Simulation summary

We ran GGA-PBEsol on Na₂TlBiI₄Br₂ (P1) (remark: doubtful) and found that its m_e* is 0.60 m0. We ran r²SCAN on the calcium tin telluride CaSn₃Te₄ (Pm-3m) (remark: doubtful: the gap is so narrow that the bands may be inverted) and found that its m_e* is 0.12 m0. We ran r²SCAN on Sc₄Rh₄Te₃S (P-43m) and found that its m_e* is 0.16 m0. When zinc molybdenum oxide (P2₁/c) is calculated with MS0, the m_e* is 2.76 m0. When the thallium gallium aluminum arsenide TlGa₂Al₃As₆ (P3m1) is calculated with r2SCAN+SOC, the m_e* is 0.06 m0. We ran r2SCAN+D3(BJ) on BiAlSb₂S₆ (R3m) (remark: doubtful) and found that its m_e* is 0.35 m0. When BiSb₃Se₄Te₂ (Cm) is calculated with optB86b-vdW, the m_e* is 0.43 m0. When the scandium aluminum nitride ScAlN₂ (P3m1) is calculated with LDA (remark: doubtful), the m_e* is 0.77 m0. We ran GGA-PBEsol on GaSbO4 (C2/m) and found that its m_e* is 0.23 m0. When HgTl2PbBr4 (C2/m) is calculated with r²SCAN, the m_e* is 0.35 m0. When the rubidium gallium aluminum oxide Rb₂GaAlO₄ (I-4) is calculated with r²SCAN, the m_e* is 0.39 m0. We ran r2SCAN+SOC on Zn₄SSeTe₂ (Cm) and found that its m_e* is 0.14 m0. We ran PBEsol+D3(BJ) on the magnesium lithium tin selenide MgLi₂SnSe₄ (I-4) and found that its m_e* is 0.28 m0. We ran HSE on TlHSe (Pm) and found that its m_e* is 0.35 m0. We ran r²SCAN on the indium gallium aluminum phosphide In₂Ga₂AlP₅ (I-4m2) and found that its m_e* is 0.22 m0. When the thallium gallium aluminum nitride TlGa₃Al₂N₆ (P3m1) is calculated with HISS, the m_e* is 0.35 m0.